Calculated properties

Ni2SnTi (#225) by DFT (PBEsol) -> mean formation energy of a set of vacancies 0.61 eV
Fe3GaNi4 (#139) by r2SCAN meta-GGA -> mean formation energy of a set of vacancies 1.47 eV
Hf2AlSi2 (Immm) by r2SCAN meta-GGA -> mean formation energy of a set of vacancies 0.96 eV
Cd2LaPd (#63) by r2SCAN meta-GGA -> mean formation energy of a set of vacancies 1.22 eV
Co3Ge2Mn (#164) by r2SCAN meta-GGA -> mean formation energy of a set of vacancies 0.62 eV
Co2Pd3 (R-3m) by r2SCAN meta-GGA -> mean formation energy of a set of vacancies 1.30 eV
Fe4GaMn (#2) by r2SCAN meta-GGA -> mean formation energy of a set of vacancies 1.48 eV
LuThIr4 (F-43m) by r2SCAN meta-GGA -> mean formation energy of a set of vacancies 1.47 eV
LuSn3 (#63) by r2SCAN meta-GGA -> mean formation energy of a set of vacancies 1.17 eV
NiSi2Zr (#63) by r2SCAN meta-GGA -> mean formation energy of a set of vacancies 1.27 eV
UAl4 (Imma) by r2SCAN meta-GGA -> mean formation energy of a set of vacancies 1.42 eV
Al3Zr4 (#191) by r2SCAN meta-GGA -> mean formation energy of a set of vacancies 2.32 eV